Calculated properties

* cadmium silicon phosphide chalcopyrite: the relaxation of a second structure type (r²SCAN+rVV10) calculated change of the functional's gap to the α-NaFeO2-type form -1.53 eV, change of volume to the α-NaFeO2-type form -18.2 %
* chalcopyrite MgSiP2 [I-42d]: the relaxation of a second structure type (r²SCAN) calculated change of the functional's gap to the α-NaFeO2-type form -1.62 eV, change of volume to the α-NaFeO2-type form -20.6 %
* Al2SiTe [I-42d]: the relaxation of a second structure type (r²SCAN+rVV10) calculated change of the functional's gap to the α-NaFeO2-type form -1.23 eV, change of volume to the α-NaFeO2-type form -21.5 %
* chalcopyrite BeGeP2: the relaxation of a second structure type (r²SCAN) calculated change of the functional's gap to the α-NaFeO2-type form -1.14 eV, change of volume to the α-NaFeO2-type form -15.8 %
* ZnBeO2 [I-42d]: the relaxation of a second structure type (r²SCAN) calculated change of the functional's gap to the α-NaFeO2-type form 0.40 eV, change of volume to the α-NaFeO2-type form -12.7 %
* Ga2GeS [I-42d]: the relaxation of a second structure type (r²SCAN) calculated change of the functional's gap to the α-NaFeO2-type form -1.18 eV, change of volume to the α-NaFeO2-type form -17.1 %